Simulation summary

Crystal; Symmetry; System; Theory; Result; observed
CaBeSiO4; P21/c; -; r2SCAN; ΔE_f -3.16 eV/atom; -
RaVHO2; Cmcm, No. 63; -; r2SCAN+U+rVV10; "calculated density 7.57 g cm⁻³; energy relative to competing phases -70 meV atom⁻¹"; -
TaVW2; Immm, No. 71; -; r2SCAN; mean atomic volume 15.7 Å^3/atom; -
USeS; P-62m; -; r2SCAN; "calculated density 8.73 g cm⁻³; energy relative to competing phases 22 meV atom⁻¹; atomization energy per atom 5.35 eV/atom; density of states at the Fermi level 0.12 per eV per atom"; -
HgF2; I-42d; -; r2SCAN; "calculated density 7.38 g cm⁻³; atomization energy per atom 2.11 eV/atom"; HgF2 (Fm-3m): cohesive energy = 2.25 eV per atom (heats of formation)
YCo2; P63/mmc, No. 194; -; r2SCAN; "magnetocrystalline anisotropy field from self-consistent r2SCAN calculations 1.0 T; κ (magnetic hardness, r2SCAN, self-consistent) 0.89; self-consistent r2SCAN energy-product limit 78 kJ/m³; μ_0M (r2SCAN) 0.63 T"; -
Mn3Al4Si2; I4/mmm, No. 139; -; r2SCAN; mean atomic volume 12.6 Å^3/atom; -
defect chalcopyrite HgGa2S4; I-4; -; HSE06, on the structure from r2SCAN+rVV10; optical dielectric constant ε_∞ calculated with HSE06 5.80; -
delafossite YCuO2; R-3m, No. 166; -; PBEsol; mean atomic volume 15.1 Å^3/atom; -
Y2Tl3; Fdd2, No. 43; without spin polarization; r2SCAN; theoretical energy gap 0.00 eV; -
elpasolite K2LiAlH6; -; -; r2SCAN; mean atomic volume 11.8 Å^3/atom; -
Sr2Ga3Si; P-6m2, No. 187; -; r2SCAN; ΔE_f -0.57 eV/atom; -